First-principles data

Li₇In₂ in #164, (0001) slab
functional: r2SCAN
surface energy: 0.56 J m-2

Ni2HfSb in P63/mmc, (10-13) surface, no spin
functional: r²SCAN+rVV10
surface energy: 1.97 J m-2